Simulation summary

LDA run on Cu3TaSeS3 (R3m, no. 160) (remark: doubtful: it includes the strain energy of another functional's geometry) finished: energy of mixing from Cu3TaSe4 and Cu3TaS4 in the P-43m structure = -4.791 meV/atom